RPBE predicts that a neutral Hf-site vacancy (V_Hf) in a sheet of Hf2SnS6 (supercell size: 27 atoms) (remark: doubtful) has a CBM depth below vacuum of 5.05 eV. optB86b-vdW predicts that MoSi (001) (P2_13, No. 198) (9.7 Å thick) (remark: doubtful: it includes the strain energy of another functional's geometry) has a surface formation energy of 2.53 J m⁻². PBE+D3(BJ) predicts that Bi2PCl2I (Pmn21) has a calculated energy band gap of 0.96 eV. r²SCAN gives the (11-20) surface of CdPbSTe (R3m) (6.3 Å film) an average nearest-neighbour interatomic distance of 2.681 Å, a distance between the top and bottom atomic planes of the slab of 5.352 Å and a smallest interatomic separation of 2.515 Å. GGA-PBE predicts that a substitutional Se impurity at the S site (Se_S) in a sheet of tungsten disulphide (sublattice concentration 1/24) (remark: doubtful) has a valence band maximum below the vacuum level of 5.65 eV. MACE-MPA-0+D3(BJ) (machine-learned potential) gives In3Ga9TeSe2S9 (P31m, No. 157) a Hill shear modulus of 20.84 GPa, a Young's modulus E in the Hill approximation of 51.75 GPa, a highest Γ-point phonon frequency of the simulation cell of 322.1 cm^-1 and an energy of mixing ΔE_mix (reference states: InGa3SeS3 and InGa3TeS3, both in space group P3m1) of -2.575 meV/atom. rVV10 predicts that a sheet of GeSb2Se2Te2 (R3m) (2 layers) has an average nearest-neighbour interatomic distance of 2.913 Å, a geometric thickness (center to center of the outermost atoms) of 24.61 Å and an average layer-to-layer distance of 13.68 Å. DFT-LDA gives cerium tritelluride (Cmcm, No. 63) a N(E) within ~0.2 eV of EF of 2.745 states/eV per atom, a spin polarization near EF of 86.92 % and a largest local spin magnetic moment μ_spin of 0.667 μB.